First-principles data

compound; space group; method; incompressibility [GPa]; observed
Ba2GeSe3; P31; DFT-r2SCAN; 31; -
Zr3NbCu8Si8; P4/mmm; DFT-r2SCAN; 158; -
Ba3LaPd4; P21/m; DFT-r2SCAN; 36; -
CsSc8Si2Te8; P2/m; r²SCAN+rVV10; 39; -
NaMgAlB26C6N20; P312; DFT-r2SCAN; 121; -
ZnBe3O4; I-42m; DFT-r2SCAN; 202; -
Na4MoO5; P-1; DFT-r2SCAN; 54; -
RbAlTiO4; P21/m; r²SCAN+rVV10; 104; -
NiRu4Cu3H2; P3m1; DFT-r2SCAN; 216; -
CsRb2CaH5; Immm; r²SCAN+rVV10; 17; -
NiCu2Ag3Al2; P4/nmm; DFT-r2SCAN; 129; -
PdWO4; C2/c; r²SCAN+U; 20; -
calcium wolframate (CaWO4); I41/a; DFT-r2SCAN; 85; bulk modulus = 78 GPa
LiLaOTe; P4/nmm; r²SCAN+rVV10; 58; -
strontium nitride fluoride (Sr2NF); Pnma; DFT-r2SCAN; 61; -
SrFe2Ge2; C2/m; DFT-r2SCAN; 68; -
BaMn2Co4Ge2; P4/mmm; DFT-r2SCAN; 75; -
HgSn13Se26; P-1; r²SCAN+rVV10; 29; -
Gd3NTe3; Pnma; DFT-r2SCAN; 46; -
Hg5CdZn2S8; P-42m; DFT-r2SCAN; 63; -
La3BiN; P63/mmc; r²SCAN+rVV10; 59; -
lutetium oxide hydroxide (LuO(OH)); Pnma; DFT-r2SCAN; 96; -
PtTe; P-3m1; r²SCAN+D4; 38; -
lithium hydrogen carbonate (LiHCO3); P-1; r²SCAN+rVV10; 36; -
Na2H4TeO6; C2/m; r²SCAN+rVV10; 45; -
V2Mo2O11; P-1; DFT-r2SCAN; 82; -
TaMoFeCoSi2; Pmn21; r²SCAN+rVV10; 238; -
AgAsS2; R-3; r²SCAN+rVV10; 38; -
Cu2GaAlTe4; I-4; r²SCAN+rVV10; 58; -
FeSc15O24; R-3; DFT-r2SCAN; 183; -
RbSr2CmSn12O16; P3; DFT-r2SCAN; 33; -
FeAl2SiN4; Pmn21; DFT-r2SCAN; 209; -